Simulation summary

[transition-state theory on HSE06-D3(BJ)//r2SCAN+rVV10 (no better than guessing on published processes)] Si(100)-(2×1), with one H on each dimer atom versus methylated amorphous SiO2 (a model of SiOCH), with 2.8 Si-CH3 and 1.4 OH per nm², initial uptake of SiH3(NSi2H6) with no inhibitor, precursor gas at 10 Pa (remark: r2SCAN+rVV10 missed its lab check on sticking probabilities; first steps on ideal surfaces, not a film's selectivity; one patch of a glass that a learned potential made; the slab may have a lower form; this approach missed its lab check on selectivity): log10 relative uptake rate (H-terminated Si vs. SiOCH, 150 °C) = -7.6, log10 relative uptake rate (H-terminated Si vs. SiOCH, 250 °C) = -6.1, log10 relative uptake rate (H-terminated Si vs. SiOCH, 350 °C) = -5.1